a-SiOCN (11 at.% H, Si40O40N18C10H14 supercell), reaction Si-N + HF → Si-F + H-N of one molecule with one Si-N bond, at one 1.73 Å bond chosen for a low-energy saddle point, where the attacked Si has 2 O, 1 N and 1 C neighbours and the leaving N has 3 Si, its other bonds lying at 107° and 135° to this one by transition-state theory on r²SCAN+rVV10 (remark: not checked against measurements; the glass is a bond-switching model; the highest of 2 saddles; rough, as the saddle's unstable mode wasn't resolved; the attacked bond doesn't fully break; no tunnelling or back reaction) → log10 of the pre-exponential factor in s⁻¹ at 25 °C, including the zero-point contribution 11.2, decadic logarithm of the rate coefficient in s⁻¹ for a molecule in the site neighbouring the bond at 400 °C 6.6, log₁₀ k_eff (effective rate per bond in s⁻¹, equilibrium with 1 bar gas, 400 °C) 4.2, log10 of the pre-exponential factor in s⁻¹ at 400 °C, including the zero-point contribution 11.6, decadic logarithm of the rate coefficient in s⁻¹ for a molecule in the site neighbouring the bond at 900 °C 8.8, log₁₀ k_eff (effective rate per bond in s⁻¹, equilibrium with 1 bar gas, 900 °C) 4.6
amorphous SiCN:H with a hydrogen content of 39 at.% (simulation cell Si36N22C28H54), reaction Si-H + H2S → Si-SH + H2 of one molecule with one Si-H bond, at one 1.5 Å bond picked for a low product, with the attacked Si bonded to 1 H, 1 N and 2 C, and the leaving H to 1 Si by transition-state theory on r²SCAN+rVV10 (remark: not checked against measurements; the glass is a bond-switching model; no tunnelling or back reaction) → log10 of the pre-exponential factor in s⁻¹ at 900 °C, including the zero-point contribution 11.3
SiO2 (amorphous), reaction Si-O + H2O → Si-OH + H-O of one molecule with one Si-O bond, attack at the Si of one SiO4 unit, 1.65 Å bond picked for low final-state energy, leaving O shared by 2 Si with a bridging angle of 157° by transition-state theory on r²SCAN+rVV10 (remark: not checked against measurements; a learned potential made the glass; no tunnelling or back reaction) → log10 of the pre-exponential factor in s⁻¹ at 25 °C, including the zero-point contribution 14.4, decadic logarithm of the rate coefficient in s⁻¹ for a molecule in the site neighbouring the bond at 400 °C 10.2, log₁₀ k_eff (effective rate per bond in s⁻¹, equilibrium with 1 bar gas, 400 °C) 2.1, log10 of the pre-exponential factor in s⁻¹ at 400 °C, including the zero-point contribution 13.6, decadic logarithm of the rate coefficient in s⁻¹ for a molecule in the site neighbouring the bond at 900 °C 11.4, log₁₀ k_eff (effective rate per bond in s⁻¹, equilibrium with 1 bar gas, 900 °C) 3.4
Si32P4O74 model of phosphosilicate glass with one phosphorus atom per eight silicon atoms, reaction Si-O + NH3 → Si-NH2 + H-O of one molecule with one Si-O bond, single typical site: bond length 1.62 Å, Si under attack with 4 O neighbors, departing O with 2 Si neighbors and a bond angle of 131° by transition-state theory on r²SCAN+rVV10 (remark: not checked against measurements; the glass is a bond-switching model; no tunnelling or back reaction) → log10 of the pre-exponential factor in s⁻¹ at 900 °C, including the zero-point contribution 11.2